Sc₂Se in Pnma
functional: r2SCAN
Sc 3d partial density of states at the Fermi level per eV per Sc atom: 0.95
Se 4p partial density of states at the Fermi level per eV per Se atom: 0.041

SrPdO(AsO4) in C2/c
functional: r2SCAN
strontium electric field gradient (Vzz): 3.28 ×10²¹ V/m²
asymmetry parameter of the electric field gradient at Sr: 0.71
unsigned quadrupole coupling constant (QCC) of Sr: 24.2 MHz
highest Sr NQR frequency: 3.87 MHz
arsenic electric field gradient (Vzz): 6.23 ×10²¹ V/m²
asymmetry parameter of the electric field gradient at As: 0.51

BaHfSe₃ in C2/c
functional: r²SCAN+rVV10 shifted to the HSE06 gap
RI at 589 nm (along c): 1.73
index of refraction along b at a wavelength of 589 nm: 2.83
refractive index n at 589 nm for polarisation normal to (100): 2.85

CuMg2(PO4)2 in P-1
functional: r2SCAN
C11: 184 GPa
C12: 70.6 GPa
C13: 62.9 GPa
C22: 141 GPa
C23: 57.5 GPa
C33: 176 GPa

ordered Fe₃Ga₀.₂Al₀.₈ in P4/mmm
functional: r2SCAN
average Bader volume per Fe atom: 13.2 Å³
average Bader volume per Ga atom: 13.0 Å³
average Bader volume per Al atom: 7.6 Å³

Ag2ZnGaS4 in I-4
functional: r2SCAN
mean atomic volume: 21.3 Å3/atom

NaBiCo₂F₈ in Cmmm
functional: r²SCAN+U
mean atomic volume: 13.9 Å3/atom

In3Zr3TiS8 in R-3m
functional: r2SCAN
unsigned quadrupole coupling constant (QCC) of Zr: 8.77 MHz
highest Zr NQR frequency: 2.63 MHz
titanium electric field gradient (Vzz): -1.12 ×10²¹ V/m²
asymmetry parameter of the electric field gradient at Ti: 0.00
unsigned quadrupole coupling constant (QCC) of Ti: 6.68 MHz
highest Ti NQR frequency: 1.43 MHz